Calculated properties

Within r²SCAN molecular dynamics, one impact of a neutral 50 eV Ar atom on H-terminated Si(111) with 5.2 H per nm² replaced by F (incident along the normal, on a line that passes 1.28 Å from F 1.6 Å above the top and 1.25 Å from Si 0.1 Å below the top, slab at 0 K, depths below the host's highest atom, negative above it) (remark: one trajectory, not a mean) is found to have a substrate kinetic energy Ek at 27.3 fs of 9.00 eV, a substrate kinetic energy Ek at 32.3 fs of 8.58 eV, a substrate kinetic energy Ek at 60.4 fs of 13.11 eV, a substrate kinetic energy Ek at 130.7 fs of 11.18 eV, a substrate kinetic energy Ek at 351.2 fs of 9.68 eV and a substrate kinetic energy Ek at 553.8 fs of 7.87 eV.